Computed values

amorphous InGaZnO4 quenched at 270 K/ps, O atom (bonded to 2 Ga and 1 Zn; to 1 In, 1 Ga and 1 Zn without the defect; 2.47 Å from the defect) at an O vacancy holding one H (charge -1; as H on metal; the missing O was bonded to 1 In, 1 Ga and 1 Zn; nearest metals Zn at 1.6 Å, In at 2.0 Å, Ga at 2.5 Å, Zn at 3.1 Å and Zn at 3.5 Å)
functional: LAK on r2SCAN geometries
remark: such values missed their lab check; a learned potential made the glass; it may ionize in a larger cell; metals trap two of the electrons, and in HSE06 such forms are almost never as stable as charge +1; includes a lasting rearrangement of the glass
NQCC C_Q for ¹⁷O: 4.86 MHz